Calculated properties

crystal; case; method; remark; H/D diffusivity ratio, D_H/D_D, at 100 °C; H/D diffusivity ratio, D_H/D_D, at 200 °C; H/D diffusivity ratio, D_H/D_D, at 300 °C; H/D diffusivity ratio, D_H/D_D, at 400 °C
interstitial hydrogen in low-density amorphous InGaZnO4 (5.24 g/cm³); model 2 (168 atoms/cell); r²SCAN + transition-state theory; "a learned potential made the glass; not checked against measurements"; 3.4; 2.5; 2.1; 1.9